CdSnO3 [R32]
functional: PBEsol
V/N: 13.0 Å^3/atom

SnZnSe2 [R3m, no. 160]
functional: LDA
remark: without LO-TO splitting
highest-frequency Γ mode without LO–TO splitting: 251 cm^-1

ordered MoS1.5Se0.5 [P21/m, no. 11]
functional: PBE+D3(BJ)
mean interlayer spacing ⟨d⟩: 6.141 Å

TiIrO4 [Cmmm, no. 65], (010) surface plane, 6.5 Å thick film
functional: PBE
remark: doubtful: it includes the strain energy of another functional's geometry
specific surface energy: 0.77 J m-2

CoCuSi2 [Pmc21, no. 26], (010) surface plane, 17.3 Å thick film
functional: PBE
avg. NN distance r_NN: 2.313 Å
separation of the film's two opposite outermost atomic planes: 16.03 Å
smallest interatomic separation: 2.260 Å

GaAlPAs [R3m], Ge substituting for Al, 1 in 7
functional: MACE-MPA-0 (machine-learned potential)
substitution energy E_sub: 1.08 eV

ordered Ga0.75Al0.25P [Pmm2, no. 25]
functional: PBE
calculated band-gap energy: 1.62 eV

gallium antimonide, slab cut parallel to the (110) plane, thickness ≈ 13 Å, N substituted for the outermost Sb
functional: PBE
avg. NN distance r_NN: 2.363 Å
out-of-plane distance between the outermost atoms: 9.423 Å
minimum distance d_min from a substitution site to any atom in the rest of the slab: 1.915 Å

TaNb2C3 [I4/mmm], (001) surface, 6.7 Å film
functional: r2SCAN
workfunction: 3.37 eV

2H-silicon carbide, (10-10) surface plane, 8.0 Å film with H-terminated surfaces
functional: HSE06@PBE
conduction band minimum below the vacuum level: 1.63 eV

Ir4Pt [I4/m, no. 87]
functional: PET-MAD-S 1.6 (machine-learned potential)
E_form: 0.04 eV atom⁻¹

α′-Ag3In [Pm-3m, no. 221], (111) surface plane, 9.6 Å thick film
functional: PBEsol+SOC
remark: doubtful
average DOS within approximately ±0.2 eV of the Fermi level: 0.407 states/eV per atom

A15 niobium-germanium, Sb replacing Ge, 25% Sb-doped
functional: WC
remark: doubtful
average DOS within approximately ±0.4 eV of the Fermi level: 0.904 states/eV per atom

Si3C [R3m, no. 160], (11-20) surface plane, 9.9 Å thick film
functional: r2SCAN
specific surface energy: 0.93 J m-2

SnSi3Ge4 [P3m1], Sb substituting for Sn, 1 in 4
functional: PBE
length of lattice vector a: 4.062 Å
c-axis lattice parameter: 13.39 Å
average distance from the dopant site to its 4 nearest neighbors: 2.653 Å
atomic volume change ΔΩ/Ω_0: 0.214 %

Na6AgAuO2 [Fm-3m, no. 225]
functional: PBEsol
E_form: -0.70 eV atom⁻¹

LaYGeI2 [R3m, no. 160]
functional: PBE+D3(BJ)
stiffness matrix element C33: 34.05 GPa
stiffness matrix element C44: 11.55 GPa
VRH Poisson's ratio: 0.248

VAl [P4/mmm]
functional: SCAN
average DOS within approximately ±0.2 eV of the Fermi level: 0.597 states/eV per atom
average band velocity magnitude at E_F: 3.966 10⁵ m/s

L10 NiCu [P4/mmm, no. 123]
functional: r2SCAN
average band velocity magnitude at E_F: 3.067 10⁵ m/s

FeCo3Pd2 [P3m1, no. 156], Cu replacing Fe (next to 6 Fe and 6 Pd), 25% Cu-doped
functional: PBEsol
average DOS within approximately ±0.4 eV of the Fermi level: 1.062 states/eV per atom
spin polarization ratio near the Fermi energy: -44.40 %
net spin magnetic moment per cell: 29.59 μ_B
largest local magnetic moment (spin contribution): 2.835 μ_B

ordered Mg0.5Zn0.5S0.5Se0.5 [P3m1, no. 156], (11-20) surface plane, 8.1 Å thick film
functional: PBE
calculated E_g (direct): 2.591 eV

ordered Hf0.5Zr0.5S0.5Se1.5 [P3m1, no. 156], As replacing Se (site 1 of 3), 1/12 substitution
functional: LDA
remark: doubtful
net spin magnetic moment per cell: 0.278 μ_B
largest local magnetic moment (spin contribution): 0.087 μ_B

ordered W0.4Mo0.6N [P-6m2, no. 187]
functional: LAK
average DOS within approximately ±0.4 eV of the Fermi level: 0.534 states/eV per atom

ordered Ba0.5Sr0.5Pb3 [Fm-3m, no. 225]
functional: PBE
V/N: 33.0 Å^3/atom

ordered In0.5Ga0.5S [R3m, no. 160], free-standing 2D crystal, 3-layer slab
functional: PBE+D3(BJ)
remark: doubtful
ionisation energy: 6.26 eV

ordered Sc0.6Al0.2In0.2N [Imm2, no. 44]
functional: PW91
remark: doubtful: it includes the strain energy of another functional's geometry
Sc3In2N5–Sc3Al2N5 mixing energy (Immm endmembers as reference): 37.50 meV per atom

ordered Hf0.6Zr0.4S2 [C2/m, no. 12], free-standing 2D crystal, 1L
functional: vdW-DF-C09
calculated band-gap energy: 1.04 eV

Ti2VN3 [I4/mmm, no. 139]
functional: PBEsol
average DOS within approximately ±0.4 eV of the Fermi level: 0.546 states/eV per atom

Si2GeC [P-4m2, no. 115]
functional: PBEsol
average DOS within approximately ±0.4 eV of the Fermi level: 0.175 states/eV per atom

rutile titanium dioxide
functional: HSEsol
calculated widest band gap in the vicinity of the Fermi level: 3.277 eV
calculated HOMO-LUMO energy gap ΔE_HL: 3.277 eV
lab value: band gap 3.02 eV (rutile, indirect)

γ-nickel, (110) surface plane, 6.1 Å thick film
functional: PBEsol
average DOS within approximately ±0.2 eV of the Fermi level: 1.749 states/eV per atom
spin polarization ratio near the Fermi energy: -79.78 %
largest local magnetic moment (spin contribution): 0.740 μ_B

Nb3Al8 [C2/m, no. 12], Zn replacing Al (site 2 of 4), 1/24 substitution
functional: PBE
average DOS within approximately ±0.4 eV of the Fermi level: 0.405 states/eV per atom